monoclinic SiBr₄ (tetrabromosilane) in P2₁/c, under uniaxial strain of +0.75% in the [001] direction; HSE06 hybrid DFT; theoretical minimum vertical band gap: 5.391 eV
TaTiMo2 in Cmm2; MACE-MPA-0 (machine-learned potential); heat of formation: -0.06 eV per atom